First-principles data

According to PBE, Cr3PtAsP (space group Pmc21) has a formation energy of -0.2 eV/atom.
According to PBE, manganese telluride (space group #225) ((111) biaxial strain, ε = +1%) (remark: not the ground state; doubtful: it includes the strain energy of another functional's geometry) has an energy relative to the unstrained cell of -4.390 meV/atom.
According to MACE-MPA-0 (machine-learned potential), Ga2In3P4As (space group #160) has a formation energy of -0.3 eV/atom.
According to rev-vdW-DF2, NiCrAs2Se6 (space group #5) (under an applied pressure of 2 GPa) has a volume of 21 Å³/atom.
According to HSE06@PBE, Mg2Cd2SeTe3 (space group Cm) (+0.8% uniaxial strain along [001]) has a calculated smallest direct gap of 1.942 eV.
According to rigid-ion Morse (force field), ZrGeSi2O8 (space group Imm2) has a lowest optical phonon at the zone centre (negative if imaginary) of -249.8 cm⁻¹.
According to rSCAN, defect chalcopyrite manganese thiogallate (nonmagnetic calculation) (remark: doubtful: it includes the strain energy of another functional's geometry) has an energy relative to the ferromagnetic start of 3104 meV per Mn atom.
According to LDA, SnTi2TaSe8 (space group #10) (under an applied pressure of 4 GPa) (remark: doubtful) has a density of states within about 0.4 eV of the Fermi level of 0.373 states/eV per atom.